Sc₂PdGa₂ (P4/mbm)
functional: r2SCAN meta-GGA
formation energy: -0.80 eV atom⁻¹

Cs₂SO₃ (P3̄m1)
functional: r2SCAN meta-GGA
splitting of the top two valence bands: 0.00 eV

CsK₂LiH₄ (Cmcm)
functional: HSE06 hybrid DFT
calculated band gap Eg: 4.39 eV

EuPd₃ (Pm3̄m)
functional: r2SCAN meta-GGA
reflectance trough wavelength: 460 nm
reflectivity at the dip wavelength: 38 %